Simulation summary

ferroelectric lithium niobate, gadolinium on the lithium site (Gd_Li) / HSE06 / E_ZPL (hole capture, initial charge +1) 4.51 eV / structural relaxation energy after a defect of charge +1 captures a hole 0.51 eV / mean phonon energy ħω for hole capture at q = +1 55 meV / lower bound to the Huang-Rhys S factor for hole capture at a centre in charge state +1 9.3 / classical barrier ΔEb for non-radiative hole capture in the +1 charge state 7.76 eV / vertical emission energy for radiative hole capture by the +1 state 3.99 eV
initially clean Ge(100)-p(2×2) (asymmetric dimers) with 4.7 HF/nm² added, recoil ejection of F from the surface, kick along the outward normal to the F atom, which has 1 F-Ge bond to the surface and is outermost, 1.28 nm² cell at 0 K / r²SCAN molecular dynamics (remark: this method missed its lab check on differences between elements' cohesive energies) / recoil ejection threshold 5.40 eV / threshold recoil energy normalized to the frozen-atom removal energy 1.04
the reaction O2* → 2 O* on Ru(10-15) precovered with 2.2 tmm per nm², 1.35 nm² cell, tmm: trimethylenemethane / rev-vdW-DF2 (remark: this method missed its lab check on clean surfaces' barriers; counts from the reactant's rearranged layer; the search may have missed a lower arrangement of the layer; any barrier to entering the layer is left out; no saddle was found on the path) / apparent barrier along the proposed path, referenced to the gas-phase reactant -3.00 eV
interstitially incorporated Ni in amorphous Nb2O5, charge +2, Fermi level at mid-gap, mean over cells' lowest sites / r²SCAN+rVV10 on r²SCAN geometries (remark: not checked against measurements; a learned potential made the glass) / dissolution energy relative to bulk Ni -1.58 eV / dissolution energy with respect to a free Ni atom -6.42 eV
monoclinic HfO2 (P21/c), S on O's site next to Sc on Hf's site, charge 0, spin 1/2, on the O site with 3 Hf at a mean 2.08 Å, about C1 symmetry, nucleus: O with 2 Hf at 2.04 to 2.07 Å and 1 Sc at 2.25 Å, 2.35 Å from the atom with the most spin / HSE06 (remark: this charge is never the stable one) / ¹⁷O Fermi contact term -57.7 MHz / anisotropic part b of the ¹⁷O hyperfine interaction (A∥ = a_iso + 2b) -46.3 MHz / e²qQ/h for ¹⁷O -3.56 MHz / quadrupole asymmetry parameter 0.45 / local spin population from Voronoi analysis 0.278 electrons / atomic s spin population ρs (PAW sphere) 0.009 electrons
initially bare α-quartz SiO2(0001), closed by siloxane bridges, after replacing 2.8 O per nm² by 2 F each, 1.44 nm² cell / r²SCAN+rVV10 / total number of ruptured back bonds in the cell 0
gaseous SiCl2(NEtMe), name: dichloro(ethylmethylamido)silicon / G0W0@ωB97X-D3(BJ)//ωB97X-D3(BJ) (remark: not checked against measurements) / binding energy of the occupied level numbered 13 from the HOMO, degenerate sets counted once 13.7 eV / binding energy of the occupied level numbered 14 from the HOMO, degenerate sets counted once 14.5 eV / binding energy of the occupied level numbered 15 from the HOMO, degenerate sets counted once 15.5 eV / binding energy of the occupied level numbered 16 from the HOMO, degenerate sets counted once 15.9 eV / binding energy of the occupied level numbered 17 from the HOMO, degenerate sets counted once 16.3 eV / binding energy of the occupied level numbered 18 from the HOMO, degenerate sets counted once 17.7 eV
O-enriched TiN(001)/monoclinic HfO2(010)/TiN(001) heterostructure (O excess of 3.7 nm⁻²), added N atom (bonded to 1 Ti at 1.84 Å and 3 Hf at 2.18 to 2.63 Å; 2.1 Å into the monoclinic HfO2(010) from the electrode's outer plane) at N on O's site (2.1 Å into the monoclinic HfO2(010) from the electrode's outer plane) in a stack / PBEsol ΔSCF on r²SCAN geometries (remark: atoms' shifts narrowly missed their lab check; one small model of the interface) / Fermi-level-referenced N 1s binding energy (calibrated with one measured line) 396.09 eV / N 1s core-level shift relative to the mean binding energy inside the defect-free electrode -1.29 eV / initial-state N 1s CLS vs. the mean electrode-interior line without the defect -1.58 eV / total minus initial-state N 1s core-level shift, both measured from the mean line inside the electrode in the defect-free model 0.29 eV
hydroxylated wurtzite ZnO(0001), with 5.6 bridging OH per nm², surface Zn atom (bonded to H and 3 O; 1.1 Å below the adsorbate-free surface's top heavy atom) beside reacted SiH3(NiPr2) (split into C6H16NSi (on O) and H (on Zn)), coverage 0.92 per nm² / PBEsol ΔSCF on r²SCAN+rVV10 geometries (remark: its lab check passed, but had no case like this; the slab has an unscreened polarization field; the slab's own field lowers the top's lines by roughly 0.2 eV against the substrate's; its calibration, in a metal, may not carry over; other products may be lower) / Zn 2p3/2 BE (vs. E_vac of the adsorbate-free surface, one-point calibration to experiment) 1024.09 eV
amorphous In-Ga-Zn-O (In:Ga:Zn = 3:2:1), O atom (bonded to 3 In; 2.31 Å from the defect) at interstitial H (charge -1; as a hydroxyl; nearest metals Ga at 2.6 Å, In at 2.7 Å, In at 2.8 Å, In at 3.0 Å and In at 3.4 Å) / r2SCAN (remark: not checked against measurements; a learned potential made the glass; it may ionize in a larger cell; metals trap two of the electrons, and in HSE06 such forms are almost never as stable as charge +1; without the cell's charged background, about 0.2 eV higher per unit of positive charge; with the core hole its sign may differ) / O 1s binding energy shift without final-state effects, relative to the O average in the defect-free film -0.36 eV / ΔEB(O 1s, initial state) with respect to the same site in the defect-free cell -0.24 eV
amorphous-phase Ta2O5, reaction Ta-O + CH3OH → Ta-OCH3 + H-O of one molecule with one Ta-O bond, at one 1.97 Å bond picked for a low transition state and for a low product, with the attacked Ta bonded to 6 O, and the leaving O to 2 Ta at an angle of 171° to the bond / transition-state theory on r²SCAN+rVV10 (remark: not checked against measurements; a learned potential made the glass; other bonds change too; the attacked bond doesn't fully break; no tunnelling or back reaction) / log10 of the pre-exponential factor in s⁻¹ at 25 °C, including the zero-point contribution 15.2 / log10 of the pre-exponential factor in s⁻¹ at 400 °C, including the zero-point contribution 14.1 / log10 of the pre-exponential factor in s⁻¹ at 900 °C, including the zero-point contribution 13.8
interstitial Si near the interface of Si4O5N2 on Si(001), 1.6 Å into the Si from interface 1, bonded to 5 Si at charge +2, bonded to 4 Si at charge -1, Fermi level at the VBM of Si, against Si / HISS (remark: one site in one model; the defect moves or rebonds away from this site; not checked against measurements) / formation energy, charge state +1 3.02 eV / formation energy, charge state 0 3.54 eV / formation energy, charge state -1 5.17 eV
β-Si3N4(0001) (F: 6.0 nm⁻², NH: 6.0 nm⁻²), etch step (*N)2SiF2 + H2O(g) → (*N)SiF2(OH) + *NH (H2O breaking the Si-N back bond; once the site has reacted with 1 HF; the site also has a dative bond to *NH2), 1.50 nm² cell / r²SCAN+rVV10 (remark: one edge is a state of the slab's back) / vacuum-referenced highest occupied eigenvalue of the slab prior to the step -6.47 eV / lowest unoccupied level of the slab relative to the vacuum level before reaction -1.85 eV
cubic triniobium aluminide (Pm-3n, No. 223), free-standing [110] nanowire (d = 0.92 nm), 28 atoms per repeat, as Al7Nb21, 300 K, current along the wire / RPBE on rescaled r²SCAN geometries (remark: not checked against measurements; functionals differ widely on its moments) / ballistic-limit conductance (chemical potential shift Δμ = -0.2 eV) 1.65 G₀ / ballistic-limit conductance (chemical potential shift Δμ = -0.1 eV) 1.39 G₀ / ballistic-limit conductance (chemical potential shift Δμ = +0.1 eV) 0.976 G₀ / ballistic-limit conductance (chemical potential shift Δμ = +0.2 eV) 1.27 G₀
amorphous indium zinc oxide with an atomic In:Zn ratio of 1:3, O atom (neighbours Zn at 2.02 Å (which has 4 O), Zn at 2.03 Å (4 O), In at 2.20 Å (5 O), In at 2.24 Å (6 O)), defect-free, quenched sample 6 / LAK ΔSCF on r²SCAN geometries (remark: not checked against measurements; a learned potential made the glass) / O 1s core-level binding energy shift relative to the O average in the defect-free film -0.13 eV
amorphous indium gallium oxide with an atomic In:Ga ratio of 2:1, In atom (bonded to 6 O and 1 H; to 6 O without the defect; 2.13 Å from the defect) at interstitial H (charge -1; as H on metal; nearest metals In at 1.8 Å, In at 2.0 Å, In at 2.1 Å, Ga at 3.2 Å and In at 3.5 Å) / r2SCAN (remark: such values missed their lab check, which had only other elements; a learned potential made the glass; usually not the lowest form at this charge) / ¹¹⁵In NQCC (C_Q) -222 MHz / η (EFG) 0.36